Simulation summary

When ScInGa2O6 (Cm) is calculated with DFT-PBE, the ΔH_mix relative to InGaO₃ (C2/m) and ScGaO₃ (C2/m) is 5.174 meV atom⁻¹.